First-principles data

Calculations on InGaAlAs3 (space group P3m1) with MACE-MPA-0 (machine-learned potential) yield a formation energy per atom of -0.3 eV atom⁻¹. With WC, we obtain for double perovskite cesium sodium yttrium chloride a m_e* of 1.28 m0. With PBE, we obtain for γ-zirconium monohydride (at a pressure of 6 GPa) a volume strain ε_V of -4.693 %. Calculations on orthorhombic tridymite (silica) (space group C222_1) (uniaxial strain ∥ [010]: +4.5%) with revPBE+D3(BJ) yield a m_e* of 0.89 m0. Experimentally, SiO2 (amorphous) has an electron mass of 0.5 m_e (film, tunnelling effective mass, thermally grown thin oxide, Fowler-Nordheim tunnelling). Calculations on Tl2Ga2S3Se (space group Pm) with PBE yield a m_e* of 0.38 m0. Calculations on Fe3IrPtNi (space group P4mm) with PBEsol (remark: not the ground state) yield a largest on-site spin moment of 2.951 μ_B. With PBE+D3(BJ), we obtain for TaPtSe2Te2 (space group Pm) a near-Fermi-level density of states (DOS, window half-width ≈ 0.2 eV) of 0.588 states/eV per atom. Calculations on W4Mo3 (space group Fmm2) (ε_biax = -1.5% in the (001) plane, all other strains zero) with PET-OMAD-S (machine-learned potential) yield an E(ε) − E(0) of 14.31 meV per atom and an avg. in-plane stress (+ = tension) of -10.21 GPa. Calculations on TaNb2CO2 (space group Cm) (uniaxial strain ∥ [010]: +1.5%) with PET-OMat-S (machine-learned potential) yield a volume per atom of 12 Å³ per atom. Calculations on InAlN2 (space group P3m1) with PBEsol yield a cell length a of 3.304 angstrom, a unit-cell edge length c of 5.442 angstrom, a crystallographic density D_x of 5.481 g/cm³, an average nearest-neighbour interatomic distance of 1.953 angstrom, a min. In–1NN distance of 2.091 angstrom and a maximum distance from In to its first-shell neighbors of 2.172 angstrom. With PET-OMat-S (machine-learned potential), we obtain for HfTiO4 (hafnium titanate) (space group Pc) (+0.5% (001) biaxial strain) an E(ε) − E(0) of 0.558 meV per atom and an avg. in-plane stress (+ = tension) of 1.555 GPa. Calculations on MoReSe4 (space group P-6m2) with PBE+D3(BJ) yield a volume per atom of 19 Å³ per atom.